InGaZnO$_4$ in the amorphous phase, O atom (bonded to 2 In, 1 Ga and 1 Zn at 1.85 to 2.43 Å), defect-free, melt-quenched sample 6 by HSE06 on r2SCAN geometries (remark: such values missed their lab check; a learned potential made the glass) → ¹⁷O C_Q 2.89 MHz